When monoclinic MoKCsSe$_4$ [P2$_1$/m] is calculated with r2SCAN+rVV10, the density-of-states mass of conduction electrons is 3.5 mₑ, the conduction band effective density of states N$_c$ at 300 K is 1.6e+20 cm⁻³, the energy offset of the second conduction band from the first is 0.04 eV, the m$_h$* is 1.0 mₑ, the m$_h$* (DOS) is 2.3 mₑ and the effective density of states in the valence band at 300 K is 8.9e+19 cm⁻³.

When orthorhombic AuYCaTe$_3$ [Pnma] is calculated with r2SCAN+rVV10, the density-of-states mass of conduction electrons is 0.95 mₑ, the conduction band effective density of states N$_c$ at 300 K is 2.3e+19 cm⁻³, the energy offset of the second conduction band from the first is 0.00 eV, the m$_h$* is 0.49 mₑ, the m$_h$* (DOS) is 0.81 mₑ and the effective density of states in the valence band at 300 K is 1.8e+19 cm⁻³.